First-principles data

formula	space group	theory	volume [Å³/atom]
ZrSnGeSiO8	Pm	MACE-MPA-0 (machine-learned potential)	10.9
orthorhombic K₂AgAuC₄	Pmmm	r2SCAN	24.6
monoclinic WMo₃Se₄Te₄	Cm	PET-OMat-S+D3(BJ) (machine-learned potential)	21.8
Mo4CoGaSe2S6	R3m	PET-OMat-S (machine-learned potential)	18.1